Mn7YO12(100) surface (space group #204), 2 O termination above 2 O and 4 Mn by r2SCAN meta-GGA => work function Φ 5.27 eV
CuPtLa2(010) surface (space group #26), LaCu termination above LaPt by r2SCAN meta-GGA => work function Φ 2.57 eV
SnPdY(11-21) surface (space group #189), PdSn termination above Y by r2SCAN meta-GGA => work function Φ 4.20 eV
Mg2La(0001) surface (space group #194), half a layer of La termination above Mg by r2SCAN meta-GGA => work function Φ 3.17 eV